r2SCAN on HSE06 geometries run on h-boron nitride (P6₃/mmc, No. 194), (O_N + O_N) complex, at the measured lattice, charge -1, spin 1/2, about C1 symmetry, nucleus: B with 1 O at 1.41 Å, 1 N at 1.58 Å and 1 B at 1.63 Å, with the most spin (remark: the sign means little, as η is near 1) finished: e²qQ/h for ¹¹B = 2.18 MHz